{"compound": "tungsten silicide W3Si2", "space_group": "#127", "system": "on the lattice of Nb3Si2", "method": "r2SCAN", "⟨dNN⟩ [Å]": 2.605, "d_avg (W site to first-shell neighbours) [Å]": 2.636}